With r2SCAN, we obtain for V3NiAl [P21/m] a stiffness coefficient c46 of 21.2 GPa.